Simulation summary

formula	system	functional	remark	lowest unoccupied energy level of the product slab with respect to vacuum, without any gaseous by-product [eV]
Si(100)-(2×1) with a monolayer of hydrogen (one H on every dimerized Si)	reaction Si-H* + AlMe2(OiPr) → Si-Me* + AlHMe(OiPr) (ligand's swap with surface hydrogen), 1.18 nm² surface cell	HSE06-D3(BJ)//r2SCAN+rVV10	its k-points omit Γ, so the gap may be too wide	-3.22